Computed values

Formula	Symmetry	Method	Result
Fe3 O6 Sb1	#147	r²SCAN+U+rVV10	stabilization energy of the most stable spin configuration found, collinear or not, relative to the trial's own configuration 12.3 meV per magnetic atom; frozen-geometry noncollinear (NCL) energy gain 10.6 meV per magnetic atom; spin-spin angle θij of the nearest noncollinear pair 120 deg; E(lowest collinear) − E(noncollinear) 12.3 meV per magnetic atom; stabilisation energy of non-coplanar magnetic order with respect to the lowest-energy planar or collinear order 0.0 meV per magnetic atom; energy of the FM state above the lowest magnetic order (collinear or noncollinear) 150 meV per magnetic atom
Fe3 Ga1 In2 O9	#193	r²SCAN+U	stabilization energy of the most stable spin configuration found, collinear or not, relative to the trial's own configuration 16.1 meV per magnetic atom; frozen-geometry noncollinear (NCL) energy gain 19.5 meV per magnetic atom; spin-spin angle θij of the nearest noncollinear pair 120 deg; E(lowest collinear) − E(noncollinear) 16.0 meV per magnetic atom; stabilisation energy of non-coplanar magnetic order with respect to the lowest-energy planar or collinear order 0.0 meV per magnetic atom; energy of the FM state above the lowest magnetic order (collinear or noncollinear) 234 meV per magnetic atom
Fe2 O6 W1	#9	r²SCAN+U	stabilization energy of the most stable spin configuration found, collinear or not, relative to the trial's own configuration 0.8 meV per magnetic atom; frozen-geometry noncollinear (NCL) energy gain 0.8 meV per magnetic atom; spin-spin angle θij of the nearest noncollinear pair 23 deg; E(lowest collinear) − E(noncollinear) 0.8 meV per magnetic atom; stabilisation energy of non-coplanar magnetic order with respect to the lowest-energy planar or collinear order 0.0 meV per magnetic atom; energy of the FM state above the lowest magnetic order (collinear or noncollinear) 212 meV per magnetic atom
Mn2Os2O7	I4122	r²SCAN+U	stabilization energy of the most stable spin configuration found, collinear or not, relative to the trial's own configuration 0.0 meV per magnetic atom; frozen-geometry noncollinear (NCL) energy gain 0.0 meV per magnetic atom; E(lowest collinear) − E(noncollinear) 0.0 meV per magnetic atom; stabilisation energy of non-coplanar magnetic order with respect to the lowest-energy planar or collinear order 0.0 meV per magnetic atom; energy of the FM state above the lowest magnetic order (collinear or noncollinear) 124 meV per magnetic atom; magnetisation μ₀M with spins free to rotate 0.00 T
Ca2 Cu4 Fe1 Li1 O8	#115	r²SCAN+U	stabilization energy of the most stable spin configuration found, collinear or not, relative to the trial's own configuration 0.0 meV per magnetic atom; frozen-geometry noncollinear (NCL) energy gain 0.0 meV per magnetic atom; E(lowest collinear) − E(noncollinear) 0.0 meV per magnetic atom; stabilisation energy of non-coplanar magnetic order with respect to the lowest-energy planar or collinear order 0.0 meV per magnetic atom; energy of the FM state above the lowest magnetic order (collinear or noncollinear) 32 meV per magnetic atom; magnetisation μ₀M with spins free to rotate 0.00 T
Mg1 O16 Ti4 V7	#166	r²SCAN+U	stabilization energy of the most stable spin configuration found, collinear or not, relative to the trial's own configuration 6.6 meV per magnetic atom; frozen-geometry noncollinear (NCL) energy gain 16.1 meV per magnetic atom; spin-spin angle θij of the nearest noncollinear pair 121 deg; E(lowest collinear) − E(noncollinear) 6.6 meV per magnetic atom; stabilisation energy of non-coplanar magnetic order with respect to the lowest-energy planar or collinear order 0.9 meV per magnetic atom; energy of the FM state above the lowest magnetic order (collinear or noncollinear) 194 meV per magnetic atom
Ba1 La1 Ni1 O6 Ru1	#146	r2SCAN	stabilization energy of the most stable spin configuration found, collinear or not, relative to the trial's own configuration 0.0 meV per magnetic atom; frozen-geometry noncollinear (NCL) energy gain 0.0 meV per magnetic atom; E(lowest collinear) − E(noncollinear) 0.0 meV per magnetic atom; stabilisation energy of non-coplanar magnetic order with respect to the lowest-energy planar or collinear order 0.0 meV per magnetic atom; energy of the FM state above the lowest magnetic order (collinear or noncollinear) 29 meV per magnetic atom; magnetisation μ₀M with spins free to rotate 0.00 T
ZrMoO4	I41/amd	r²SCAN+U	stabilization energy of the most stable spin configuration found, collinear or not, relative to the trial's own configuration 0.0 meV per magnetic atom; frozen-geometry noncollinear (NCL) energy gain 0.0 meV per magnetic atom; E(lowest collinear) − E(noncollinear) 0.0 meV per magnetic atom; stabilisation energy of non-coplanar magnetic order with respect to the lowest-energy planar or collinear order 0.0 meV per magnetic atom; energy of the FM state above the lowest magnetic order (collinear or noncollinear) 0.0 meV per magnetic atom; magnetisation μ₀M with spins free to rotate 0.37 T
Ag3 F14 K4 Sn1	#166	r2SCAN	stabilization energy of the most stable spin configuration found, collinear or not, relative to the trial's own configuration 0.0 meV per magnetic atom; frozen-geometry noncollinear (NCL) energy gain 6.7 meV per magnetic atom; E(lowest collinear) − E(noncollinear) 0.0 meV per magnetic atom; stabilisation energy of non-coplanar magnetic order with respect to the lowest-energy planar or collinear order 0.0 meV per magnetic atom; energy of the FM state above the lowest magnetic order (collinear or noncollinear) 57 meV per magnetic atom; magnetisation μ₀M with spins free to rotate 0.00 T
Cu5 Fe1 Ga2 O13 Sc4	#187	r²SCAN+U	stabilization energy of the most stable spin configuration found, collinear or not, relative to the trial's own configuration 22.4 meV per magnetic atom; frozen-geometry noncollinear (NCL) energy gain 24.9 meV per magnetic atom; spin-spin angle θij of the nearest noncollinear pair 120 deg; E(lowest collinear) − E(noncollinear) 21.6 meV per magnetic atom; stabilisation energy of non-coplanar magnetic order with respect to the lowest-energy planar or collinear order 0.0 meV per magnetic atom; energy of the FM state above the lowest magnetic order (collinear or noncollinear) 319 meV per magnetic atom
F3 Mn2 N1	#216	r²SCAN+U+rVV10	stabilization energy of the most stable spin configuration found, collinear or not, relative to the trial's own configuration 0.0 meV per magnetic atom; frozen-geometry noncollinear (NCL) energy gain 0.0 meV per magnetic atom; E(lowest collinear) − E(noncollinear) 0.0 meV per magnetic atom; stabilisation energy of non-coplanar magnetic order with respect to the lowest-energy planar or collinear order 0.0 meV per magnetic atom; energy of the FM state above the lowest magnetic order (collinear or noncollinear) 0.0 meV per magnetic atom; magnetisation μ₀M with spins free to rotate 1.05 T
Mn3 Na2 O4	#164	r²SCAN+U	stabilization energy of the most stable spin configuration found, collinear or not, relative to the trial's own configuration 5.0 meV per magnetic atom; frozen-geometry noncollinear (NCL) energy gain 7.5 meV per magnetic atom; spin-spin angle θij of the nearest noncollinear pair 120 deg; E(lowest collinear) − E(noncollinear) 5.0 meV per magnetic atom; stabilisation energy of non-coplanar magnetic order with respect to the lowest-energy planar or collinear order 0.0 meV per magnetic atom; energy of the FM state above the lowest magnetic order (collinear or noncollinear) 249 meV per magnetic atom